{"formula": "perovskite BaTiO3 with 4 Ba replaced by Sr and 4 Ti by Zr in a supercell of 8 formula units", "case": "one quasi-random cell, stress-free, space group P1", "xc": "r²SCAN+rVV10", "remark": "not checked against measurements", "relative contribution of O orbitals to the VB edge": 0.97, "relative contribution of Ti orbitals to the CB edge": 0.81, "relative contribution of Zr orbitals to the CB edge": 0.09, "relative contribution of O orbitals to the CB edge": 0.08}
{"formula": "perovskite phase of LaLuO3", "case": "(110) film at 0% biaxial strain, space group P-1", "xc": "r²SCAN+rVV10", "remark": "not checked against measurements; 4f levels left out", "relative contribution of O orbitals to the VB edge": 0.89, "relative contribution of Lu orbitals to the VB edge": 0.07, "relative contribution of La orbitals to the CB edge": 0.69, "relative contribution of Lu orbitals to the CB edge": 0.28}